| crystal | symmetry | method | abs. cross section per particle volume (small sphere in water, 400–700 nm) [μm²/μm³] | abs. cross section per particle volume (small sphere in water, 700–1350 nm) [μm²/μm³] |
|---|---|---|---|---|
| Ti3VC4 | I4/mmm | r2SCAN | 10 | 5.8 |